- rhombohedral LiAuCl$_{2}$ (R$\bar{3}$m, #166): mBEEF volume per atom 22.5 Å^3/atom
- tetragonal MnFeHfGe$_{2}$ (I$\bar{4}$m2, #119): LDA volume per atom 14.1 Å^3/atom
- monoclinic Al$_{2}$Ga$_{2}$S$_{5}$Se (C2, #5), +0.75% (001) biaxial strain: HSE06 longest Se bond length in the first coordination shell 2.571 angstrom, out-of-plane strain ε$_{⊥}$ for the (001) orientation -0.457 %
- tetragonal SrCu$_{4}$Sn$_{2}$ (I4/mcm, #140), +2.4% (001) biaxial strain: HSE06 calculated band gap 0.00 eV
- orthorhombic Ni$_{2}$Cu$_{2}$Sn$_{3}$ (Amm2, #38): HSE06 (remark: without LO-TO splitting) highest optical phonon frequency at Γ 223 cm⁻¹
- tetragonal RuCo$_{4}$ (I4/m, #87): PBEsol (remark: doubtful) density of states within about 0.2 eV of the Fermi energy 1.440 states/eV per atom, degree of spin polarisation around E$_{F}$ -13.76 %
- monoclinic As$_{4}$Se$_{2}$S$_{3}$ (C2/c, #15): r²SCAN+rVV10 (remark: doubtful: it includes the strain energy of another functional's geometry) ΔH$_{f}$ -0.10 eV/atom
- Sr2SnH8 (C2/m): LDA (remark: doubtful: it includes the strain energy of another functional's geometry) ΔH$_{f}$ -0.22 eV/atom
- ZrMoSnS6 (P3m1): LDA (remark: doubtful: it includes the strain energy of another functional's geometry) ΔH$_{f}$ -1.00 eV/atom
- Hf3Ge2 (P4/mbm), -3.6% biaxial strain in the (001) plane: HSE06 volume per atom 18.0 Å^3/atom
- CaZn5O6 (P3m1): MACE-MPA-0 (machine-learned potential) volume per atom 13.3 Å^3/atom
- monoclinic FeNb$_{2}$S$_{6}$ (Cm, #8), uniaxial [010] strain of -1.6%: rVV10 calculated minimum vertical band gap 1.133 eV